Simulation summary

At the DFT-r2SCAN level, Ca on Ga's site next to a vacancy of Ga in beta-Ga2O3 (C2/m) (on the Ga site with 4 O neighbours at a mean 1.84 Å and the Ga site with 6 O neighbours at a mean 2.00 Å, net spin 1 μB at charge +1 and 2 μB at charge 0) (remark: the same atoms are lower as another defect; the spin is unsure; may be a broken-symmetry spin state; this method missed its lab check) shows a transition level above valence band (+1/0) of 0.32 eV and a transition level below conduction band (+1/0) of 2.70 eV. According to DD-r2SCAN, Cu on Zn's site in wurtzite ZnO (P63mc) (net spin 2 μB at charge +1 and 1 μB at charge 0) has a transition level above valence band (+1/0) of 0.55 eV and a transition level below conduction band (+1/0) of 2.80 eV. According to DFT-r2SCAN, oxygen replacing fluorine adjacent to oxygen replacing fluorine in fluorite calcium fluoride (ground-state configuration in each charge state) (remark: not checked against measurements) has a transition level above valence band (+1/0) of 3.15 eV, a pressure coefficient of the transition level's height above the valence band (+1/0) of -28 meV/GPa and a pressure coefficient of the transition level's depth below the conduction band (+1/0) of 95 meV/GPa. At the HISS level, palladium replacing tin in tetragonal rutile tin dioxide (total spin moment of 1 μB in the +1 charge state and 0 μB in the 0 charge state) (remark: this method missed its lab check) shows a transition level above valence band (+1/0) of 0.82 eV and a transition level below conduction band (+1/0) of 3.23 eV. According to r2SCAN+rVV10 + SOC, Ta on S's site in free-standing monolayer 2H-MoS2 (remark: such values missed their lab check) has a transition level above valence band (+1/0) of 0.97 eV, a transition level below conduction band (+1/0) of 0.76 eV, a transition level relative to the vacuum level (+1/0) of -5.15 eV, a transition level above valence band (0/-1) of 1.91 eV, a transition level below conduction band (0/-1) of -0.18 eV and a transition level relative to the vacuum level (0/-1) of -4.22 eV. According to r2SCAN with HSE06 band edges + a hydrogenic model with r2SCAN's band mass, magnesium replacing aluminum in ordered Ga0.875Al0.125As (F-43m, #216) (ordered phase of the alloy) (remark: spin-orbit coupling matters here, and is left out; this method missed its lab check) has a transition level above valence band (0/-1) of 0.04 eV and a transition level below conduction band (0/-1) of 1.45 eV. At the DFT-HSE06 level, antisite selenium on the zinc sublattice in sphalerite zinc selenide (total spin moment of 0 μB in the +2 charge state and 1 μB in the +1 charge state) shows a transition level above valence band (+2/+1) of 0.22 eV and a transition level below conduction band (+2/+1) of 2.21 eV. At the r2SCAN with HSE06 band edges level, interstitial Co in CuAu-ordered GaAlAs2 (P-4m2) (an ordered alloy) (remark: a lower state may be missing; less sure for a partly filled d or f shell; a charge may not be stable) shows a transition level above valence band (+1/0) of 1.64 eV, a transition level below conduction band (+1/0) of 0.21 eV, a transition level above valence band (0/-1) of 1.74 eV and a transition level below conduction band (0/-1) of 0.11 eV. At the DFT-r2SCAN level, Ca on Hf's site next to N on O's site in monoclinic HfO2 (P21/c) (in its lowest form at each charge) (remark: not checked against measurements) shows a transition level above valence band (+1/0) of 1.27 eV, a pressure coefficient of the transition level's height above the valence band (+1/0) of -23 meV/GPa and a pressure coefficient of the transition level's depth below the conduction band (+1/0) of 29 meV/GPa. According to DFT-r2SCAN, cadmium replacing gallium adjacent to a native gallium interstitial in wurtzite gallium nitride (P6_3mc, #186) (ground-state configuration in each charge state) (remark: not checked against measurements) has a transition level above valence band (+2/0) of 2.17 eV, a pressure coefficient of the transition level's height above the valence band (+2/0) of 12 meV/GPa and a pressure coefficient of the transition level's depth below the conduction band (+2/0) of 23 meV/GPa. At the DFT-HSE06 level, beryllium replacing zirconium in monoclinic zirconia (P2_1/c, #14) (total spin moment of 0 μB in the 0 charge state and 1 μB in the -1 charge state, with a metastable structure in the -1 charge state) (remark: it has rearranged away from the named sites; the same atoms are lower as another defect; one charge is never the lowest (negative U)) shows a transition level above valence band (0/-1) of 2.05 eV and a transition level below conduction band (0/-1) of 3.24 eV. At the DD-RSH-CAM level, bismuth replacing sulfur in ordered GeSe0.25S0.75 (P-1, #2) (ordered compound, not a random alloy, Wyckoff site 2i, 3 × Ge at d_avg = 2.43 Å) (remark: may be too deep; spin-orbit coupling matters here, and is left out; a charge may not be stable; this method missed its lab check) shows a transition level above valence band (+1/0) of 0.32 eV, a transition level below conduction band (+1/0) of 1.25 eV, a transition level above valence band (0/-1) of 0.54 eV and a transition level below conduction band (0/-1) of 1.03 eV. At the G0W0 from r2SCAN + r2SCAN relaxation energies level, vanadium (V, which isn't a vacancy) on Hf's site in HfSiO4 (I41/amd) (remark: less sure for a partly filled d or f shell; the host's gap may be too narrow; not converged with the cell's size; not checked against measurements) shows a transition level above valence band (+1/0) of 1.98 eV. According to DFT-HSE06, niobium replacing indium in ordered In0.75Al0.25As (P-43m, #215) (ordered phase of the alloy) (remark: spin-orbit coupling matters here, and is left out; less sure for a partly filled d or f shell; a charge may not be stable) has a transition level above valence band (+2/+1) of 0.03 eV and a transition level below conduction band (+2/+1) of 1.01 eV. According to HISS, hafnium replacing lanthanum in A-lanthanum oxide (total spin moment of 0 μB in the +1 charge state and 1 μB in the 0 charge state, with a metastable structure in the +1 charge state) (remark: a lower state was found; one charge is never the lowest (negative U); this method missed its lab check) has a transition level above valence band (+1/0) of 5.45 eV and a transition level below conduction band (+1/0) of 0.44 eV. According to DD-RSH-CAM, copper replacing silicon in zircon-type ZrSiO4 (remark: less sure for a partly filled d or f shell; this method missed its lab check) has a transition level above valence band (+1/0) of 1.82 eV, a transition level below conduction band (+1/0) of 6.18 eV, a transition level above valence band (0/-1) of 2.43 eV, a transition level below conduction band (0/-1) of 5.57 eV, a transition level above valence band (-1/-2) of 3.09 eV and a transition level below conduction band (-1/-2) of 4.91 eV. At the DFT-r2SCAN level, B on Si's site next to C on N's site in beta-Si3N4 (P63/m) (on the N site with 3 Si neighbours at a mean 1.73 Å, net spin 0 μB at charge +2 and 1 μB at charge +1) (remark: one charge would lose its carrier to a band; this method missed its lab check) shows a transition level above valence band (+2/+1) of -0.53 eV and a transition level below conduction band (+2/+1) of 5.52 eV. According to DD-RSH-CAM, interstitial Al in orthorhombic Sb2Se3 (Pnma) (remark: a lower state may be missing; this method missed its lab check) has a transition level above valence band (+3/+1) of 0.69 eV and a transition level below conduction band (+3/+1) of 0.68 eV. At the DFT-HSE06 level, Nb on Ga's site in zinc-blende GaP (F-43m) (net spin 1 μB at charge +1 and 2 μB at charge 0) shows a transition level above valence band (+1/0) of 0.52 eV and a transition level below conduction band (+1/0) of 1.74 eV. At the DD-r2SCAN level, manganese replacing aluminum in w-aluminum nitride (total spin moment of 4 μB in the 0 charge state and 5 μB in the -1 charge state) shows a transition level above valence band (0/-1) of 2.62 eV and a transition level below conduction band (0/-1) of 4.03 eV. As measured, AlN (P63mc) has a defect level above the valence band of 2.6 eV (for Mn, deep acceptor, photoionization absorption bands). At the r2SCAN+rVV10 with HSE06 band edges level, Zr on Cd's site in zinc-blende CdTe (F-43m) (remark: spin-orbit coupling matters here, and is left out; less sure for a partly filled d or f shell) shows a transition level above valence band (+2/+1) of 0.89 eV, a transition level below conduction band (+2/+1) of 0.68 eV, a transition level above valence band (+1/0) of 1.46 eV and a transition level below conduction band (+1/0) of 0.11 eV. According to DFT-HSE06, aluminum replacing silicon adjacent to germanium replacing silicon in low quartz (silica) (total spin moment of 1 μB in the 0 charge state and 0 μB in the -1 charge state) has a transition level above valence band (0/-1) of 1.36 eV and a transition level below conduction band (0/-1) of 6.46 eV. According to r2SCAN with HSE06 band edges, palladium in an interstitial position in ordered Hf0.5Zr0.5O2 (P2_1, #4) (ordered phase of the alloy) (remark: a lower state may be missing; less sure for a partly filled d or f shell; a charge may not be stable; the host's gap may be too narrow) has a transition level above valence band (+3/+2) of 1.24 eV, a transition level below conduction band (+3/+2) of 4.47 eV, a transition level above valence band (-2/-3) of 5.01 eV, a transition level below conduction band (-2/-3) of 0.69 eV, a transition level above valence band (-3/-4) of 5.14 eV and a transition level below conduction band (-3/-4) of 0.57 eV. At the DD-RSH-CAM level, manganese in an interstitial position in silicon carbodiimide nitride (Aea2, #41) (remark: a lower state may be missing; less sure for a partly filled d or f shell; this method missed its lab check) shows a transition level above valence band (+2/+1) of 3.95 eV, a transition level below conduction band (+2/+1) of 3.51 eV, a transition level above valence band (+1/0) of 4.54 eV, a transition level below conduction band (+1/0) of 2.92 eV, a transition level above valence band (0/-1) of 5.22 eV and a transition level below conduction band (0/-1) of 2.24 eV. According to HISS, carbon replacing aluminum adjacent to an oxygen vacancy defect in corundum (alumina) (total spin moment of 0 μB in the +3 charge state and 1 μB in the +2 charge state, with a metastable structure in the +3 charge state) (remark: one charge is never the lowest (negative U); this method missed its lab check) has a transition level above valence band (+3/+2) of 3.91 eV and a transition level below conduction band (+3/+2) of 5.54 eV. According to DD-PBE0 on r2SCAN geometries, interstitial Co in amorphous TiSi2O6 (cell average, taking the minimum-energy configuration from each cell) (remark: not checked against measurements; a learned potential made the glass) has a transition level above valence band (+3/+2) of 1.33 eV. According to rev-vdW-DF2, Nb on W's site beside P on Se's site in free-standing monolayer 2H-WSe2 (remark: depends on the cell's size; such values missed their lab check) has a transition level above valence band (0/-1) of 0.46 eV, a transition level below conduction band (0/-1) of 1.14 eV and a transition level relative to the vacuum level (0/-1) of -4.86 eV. According to DD-RSH-CAM, silver replacing aluminum in ordered Ga0.75Al0.25P (P-43m, #215) (ordered phase of the alloy) (remark: not converged with the cell's size; less sure for a partly filled d or f shell; a charge may not be stable) has a transition level above valence band (+1/0) of 0.11 eV and a transition level below conduction band (+1/0) of 2.27 eV. At the DD-r2SCAN level, a gold substitutional adjacent to a bismuth substitutional in diamond cubic silicon (ground-state configuration in each charge state) (remark: the spin is unsure) shows a transition level above valence band (0/-1) of 0.69 eV, a pressure coefficient of the transition level's height above the valence band (0/-1) of 4 meV/GPa and a pressure coefficient of the transition level's depth below the conduction band (0/-1) of -21 meV/GPa. According to HSE06 + a hydrogenic model with r2SCAN's band mass, silicon in an interstitial position in galena (lead sulfide) (remark: a lower state may be missing; spin-orbit coupling matters here, and is left out; this method missed its lab check) has a transition level above valence band (+2/+1) of 0.80 eV, a transition level below conduction band (+2/+1) of 0.00 eV, a transition level above valence band (+1/0) of 0.80 eV and a transition level below conduction band (+1/0) of 0.00 eV. At the DFT-r2SCAN level, vanadium replacing silicon adjacent to a silicon vacancy defect in 4H-silicon carbide (Si(h) and Si(k) sites, total magnetization 1 μ_B (q = -2) and 0 μ_B (q = -3)) (remark: the spin is unsure; may be a broken-symmetry spin state; this method missed its lab check) shows a transition level above valence band (-2/-3) of 2.47 eV and a transition level below conduction band (-2/-3) of 0.14 eV. At the DFT-r2SCAN level, F on O's site next to Sc on Mg's site in MgO (Fm-3m) (in its lowest form at each charge) (remark: the pair may not be bound; not checked against measurements) shows a transition level above valence band (+2/+1) of 4.81 eV, a pressure coefficient of the transition level's height above the valence band (+2/+1) of -3 meV/GPa and a pressure coefficient of the transition level's depth below the conduction band (+2/+1) of 64 meV/GPa.